DFT results

compound, space group, functional, result
RuAc2LiO6, "P2_1/c, no. 14", r2SCAN, average atomic basin volume of lithium from Bader analysis 2.8 Å³; average atomic basin volume of actinium from Bader analysis 20.1 Å³; average atomic basin volume of ruthenium from Bader analysis 9.3 Å³; average atomic basin volume of oxygen from Bader analysis 12.3 Å³
InPbAgCl6, "P-31c, no. 163", r2SCAN+rVV10, average atomic basin volume of silver from Bader analysis 19.1 Å³; average atomic basin volume of lead from Bader analysis 24.6 Å³; average atomic basin volume of indium from Bader analysis 13.6 Å³; average atomic basin volume of chlorine from Bader analysis 30.4 Å³